At the ωB97X-D3(BJ) level, gaseous SiHFCl2⁻ (doublet, anion of: dichlorofluorosilane) shows a F-Si-H angle of 106 degrees.